With HSE06 hybrid DFT, we obtain for ZrGa2Al (I-4m2) a theoretical energy band gap of 0.00 eV.
Calculations on Zr2ZnAl (I4/mmm) with PET-OMat-S (machine-learned potential) yield a V/N of 19.0 Å3/atom.
Calculations on neutral silicon on the nickel site in IrNiSi (P4/nmm) (24-atom cell, from the pure elements) with BLYP (remark: doubtful: it includes the strain energy of another functional's geometry) yield a ΔEf of 1.01 eV.
Calculations on the (110) surface of In2AsSb (I-42d) (11.2 Å film) with DFT-LDA (remark: doubtful: it includes the strain energy of another functional's geometry) yield a specific surface energy of 0.58 J/m^2.
With r2SCAN meta-GGA, we obtain for ordered Hf0.5Zr0.5Ge(010) surface (Pmc21) (10.7 Å film) a work function φ of 3.81 eV.
With HISS, we obtain for an atomically thin sheet of CdI2 (R-3m) (4 layers) an electron effective mass m* of 0.44 m_e.
With DFT (PBEsol), we obtain for BaPt2CuAu2 (Cccm) a formation energy from the elements of -0.37 eV/atom.
With DFT-LDA, we obtain for I substituting for Se (site 6 of 6) in TiSnTaSe6 (P3m1) (1 in 24) a density of states within about 0.4 eV of the Fermi energy of 0.390 states/eV per atom.